Simulation summary

Formula  System  Theory  Remark  Result
gas-phase reaction ZnMe(vinyl) → ZnHMe + C2H2  -  r2SCAN-D4//PBE0-D3(BJ)  not checked against measurements  enthalpy of activation at 298 K (one step) 220.6 kJ mol⁻¹
gas-phase reaction Al(CH3CH(CH2)CH3)2Cl → Al(CH3CH(CH2)CH3)(CH3)Cl + CH3CHCH2  -  CCSD(T)//PBE0-D3(BJ)  the same calculation in ωB97M-V missed its lab check on main-group barriers  activation enthalpy at 298 K (one step) 153.2 kJ mol⁻¹
gas-phase oxidative addition MoCp(CO)(NO) + CH3OH → MoH(CH3O)Cp(CO)(NO)  -  ωB97M-V//ωB97X-D3(BJ) (ωB97X-V for some structures)  this method missed its lab check on activation energies  enthalpy barrier at 298 K with respect to the free reactants on the singlet potential energy surface -1.2 kJ mol⁻¹
the gas-phase oxidative addition Rh(CH2CHCH2)(CO)2 + H2O → RhH(CH2CHCH2)(OH)(CO)2  -  PW6B95-D3(BJ)//ωB97X-D3(BJ)  the same calculation in ωB97M-V missed its lab check on activation energies  enthalpy barrier at 298 K with respect to the free reactants on the singlet potential energy surface 181.2 kJ mol⁻¹
gas-phase oxygen atom transfer (OAT) reaction of MoOCl₃ with CO forming MoCl₃ and CO₂  -  PW6B95-D3(BJ)//ωB97X-D3(BJ)  the same calculation in ωB97M-V missed its lab check on activation energies  activation enthalpy at 298 K relative to the separated reactants on the doublet surface 123.2 kJ mol⁻¹
gas-phase oxidative addition Ru(Me-amd)2(CO) + H2O → RuH(Me-amd)2(OH)(CO)  Me-amd: N,N'-dimethylacetamidinate  ωB97M-V//ωB97X-D3(BJ)  this method missed its lab check on activation energies; part of the path wasn't followed, so the barrier may be higher  enthalpy barrier at 298 K with respect to the free reactants on the singlet potential energy surface 81.6 kJ mol⁻¹
gas-phase reaction CrO2(OiPr)2 → CrO2H(OiPr) + Me2CO  -  ωB97M-V//PBE0-D3(BJ)  not checked against measurements  enthalpy of activation at 298 K (one step) 179.4 kJ mol⁻¹; one-step activation free energy at 298 K and 1 bar 177 kJ mol⁻¹; one-step activation free energy at 500 K and 1 bar 175 kJ mol⁻¹; one-step activation free energy at 700 K and 1 bar 174 kJ mol⁻¹
the gas-phase protolysis RuCp2 + N2H4 → Ru(NH2NH)Cp + CpH  -  PBE0-D3(BJ)//ωB97X-D3(BJ)  the same calculation in ωB97M-V missed its lab check on activation energies; the saddle lies below the separated products; part of the path wasn't followed, so the barrier may be higher  enthalpy barrier at 298 K with respect to the free reactants on the singlet potential energy surface 175.2 kJ mol⁻¹
gas-phase reaction SiF3(OMe) → SiHF3 + HCHO  -  r2SCAN-D4//PBE0-D3(BJ)  not checked against measurements  enthalpy of activation at 298 K (one step) 319.9 kJ mol⁻¹
formation of SnCl₃ and CH₃Cl from SnCl₄ and CH₃ via gas-phase abstraction  -  PW6B95-D3(BJ)//ωB97X-D3(BJ)  the same calculation in ωB97M-V missed its lab check on activation energies  activation enthalpy at 298 K relative to the separated reactants on the doublet surface 28.4 kJ mol⁻¹
the gas-phase reaction Co(dmap)2 + H2O → Co(OH)(dmap) + Hdmap  dmap: 1-dimethylamino-2-propoxo  r2SCAN-D4//PBE0-D3(BJ)  not checked against measurements; the saddle lies below the separated products; the products need a change of spin; the barrier from the reactants' complex may be much higher  enthalpy of activation at 298 K (one step, relative to separated reactants) 13.2 kJ mol⁻¹
gas-phase ligand exchange Pt(MeCp)(CH3)3 + BCl3 → Pt(MeCp)(CH3)2Cl + BCl2CH3  -  r2SCAN-D4//ωB97X-D3(BJ)  not checked against measurements; part of the path wasn't followed, so the barrier may be higher  enthalpy barrier at 298 K with respect to the free reactants on the singlet potential energy surface 63.1 kJ mol⁻¹
gas-phase reaction Ga(OMe)3 + NH3 → Ga(NH2)(OMe)2 + MeOH  -  CCSD(T)//PBE0-D3(BJ)  not checked against measurements; the saddle lies below the separated products; the reactants first form a complex; the barrier from the reactants' complex may be much higher  enthalpy of activation at 298 K (one step, relative to separated reactants) -23.8 kJ mol⁻¹
gas-phase reaction ZnCl(StBu) → ZnCl(SH) + Me2C=CH2  -  CCSD(T)//PBE0-D3(BJ)  not checked against measurements  enthalpy of activation at 298 K (one step) 233.6 kJ mol⁻¹
the gas-phase reaction Si(CH3)3(OCH3) + SiH(OSiH3)3 → SiH(CH3)3 + Si(OCH3)(OSiH3)3  second reactant: a molecular model of a hydride; surface modeled: silica  PBE0-D3(BJ)//ωB97X-D3(BJ)  not checked against measurements  enthalpy barrier at 298 K with respect to the free reactants on the singlet potential energy surface 95.1 kJ mol⁻¹
gas-phase reaction Ge(OtBu)4 + HF → GeF(OtBu)3 + tBuOH  -  PBE0-D3(BJ)  not checked against measurements; the barrier from the reactants' complex may be much higher  enthalpy of activation at 298 K (one step, relative to separated reactants) 37.9 kJ mol⁻¹; entropy of the transition state relative to the separated reactants at 298 K and 1 bar, single step -146 J/(mol K)
gas-phase reaction Zr(OMe)4 + H2S → Zr(OMe)3(SH) + MeOH  -  ωB97M(2)//PBE0-D3(BJ)  not checked against measurements; the saddle lies below the separated products; the barrier from the reactants' complex may be much higher  enthalpy of activation at 298 K (one step, relative to separated reactants) 13.4 kJ mol⁻¹
ScCl₃ + N₂H₄ → Sc(NH₂NH)Cl₂ + HCl (gas-phase protonolysis)  -  r2SCAN-D4//ωB97X-D3(BJ)  the same calculation in ωB97M-V missed its lab check on activation energies; the saddle lies below the separated products  enthalpy barrier at 298 K with respect to the free reactants on the singlet potential energy surface -23.9 kJ mol⁻¹
gas-phase reaction Al(iPr)3 + H2O → Al(iPr)2(OH) + C3H8  -  CCSD(T)//PBE0-D3(BJ)  not checked against measurements; the reactants first form a complex; the barrier from the reactants' complex may be much higher  enthalpy of activation at 298 K (one step, relative to separated reactants) -18.6 kJ mol⁻¹
gas-phase reaction CoF2 + H2 → CoHF + HF  -  ωB97M(2)//PBE0-D3(BJ)  not checked against measurements; the saddle lies below the separated products; oxidative addition wasn't searched  enthalpy of activation at 298 K (one step, relative to separated reactants) 97.6 kJ mol⁻¹
gas-phase reaction VBr4 + H2O → VBr3(OH) + HBr  -  ωB97M(2)//PBE0-D3(BJ)  not checked against measurements; the barrier from the reactants' complex may be much higher  enthalpy of activation at 298 K (one step, relative to separated reactants) 58.7 kJ mol⁻¹
gas-phase reaction Zr(NMe2)3(NiPr2) → ZrH(NMe2)3 + iPrN=CMe2  -  PBE0-D3(BJ)  not checked against measurements; the saddle lies below the separated products  enthalpy of activation at 298 K (one step) 154.2 kJ mol⁻¹; single-step entropy of activation, ΔS‡, at 298 K and 1 bar -17 J/(mol K)
gas-phase reaction HfCpCl3 + cyclo[NHSiH2NHSiH2] → Hf(cyclo[NSiH2NHSiH2])CpCl2 + HCl  second reactant: a molecular model of a silazane ring of two Si; surface modeled: silicon nitride  ωB97M-V//ωB97X-D3(BJ)  not checked against measurements; the saddle lies below the separated products; a structure keeps a stray imaginary mode; a lower saddle may exist  enthalpy barrier at 298 K with respect to the free reactants on the singlet potential energy surface 50.1 kJ mol⁻¹
gas-phase reaction TiF4 + H2S → TiF3(SH) + HF  -  ωB97M-V//PBE0-D3(BJ)  not checked against measurements; the saddle lies below the separated products; the barrier from the reactants' complex may be much higher  enthalpy of activation at 298 K (one step, relative to separated reactants) 84.1 kJ mol⁻¹; Gibbs free energy of activation at 298 K and 1 bar (one step, relative to separated reactants) 124 kJ mol⁻¹; Gibbs free energy of activation at 500 K and 1 bar (one step, relative to separated reactants) 151 kJ mol⁻¹; Gibbs free energy of activation at 700 K and 1 bar (one step, relative to separated reactants) 178 kJ mol⁻¹